Simulation summary

At the PBE+U level, Li8NiO5F (P63) shows a largest atomic spin magnetic moment of 2.050 Bohr magnetons.
At the PBE+U level, monoclinic scandium iron oxide (ScFe$_{7}$O$_{12}$) (Cm, No. 8) shows a largest atomic spin magnetic moment of 4.260 Bohr magnetons.
According to r²SCAN, monoclinic sodium copper oxide (Na$_{4}$CuO$_{3}$) (Cc, No. 9) has a largest atomic spin magnetic moment of 0.518 Bohr magnetons.
At the r²SCAN level, BaSr2Cr2O7 (I4/mmm) shows a largest atomic spin magnetic moment of 2.090 Bohr magnetons.